MACE-MPA-0+D3(BJ) (machine-learned potential) predicts that ZnGa2GeO6 (space group P-3m1) has a shear modulus (VRH average) of 43.04 GPa, a Young's modulus E in the Hill approximation of 109.8 GPa, a single-crystal elastic constant C11 of 232.9 GPa, a single-crystal elastic constant C12 of 116.7 GPa, a single-crystal elastic constant C13 of 35.84 GPa and a single-crystal elastic constant C33 of 67.64 GPa.

EAM (force field) predicts that Ti<sub>2</sub>W (space group No. 139) (-1.5% biaxial strain in the (001) plane) (remark: doubtful: it relaxed to a cell whose proportions differ from the given one's by over 8%) has a wavenumber of the lowest-lying optical phonon at the Brillouin zone centre (negative if imaginary) of 175.7 cm^-1.

MACE-MPA-0 (machine-learned potential) gives MnCdSe<sub>2</sub> (space group No. 166) (remark: doubtful: it relaxed to a cell whose proportions differ from the given one's by over 8%) a V/N of 24.4 Å3/atom.

HSEsol predicts that TiCr5 (space group C2/m) has a wavenumber of the lowest-lying optical phonon at the Brillouin zone centre (negative if imaginary) of 204.0 cm^-1.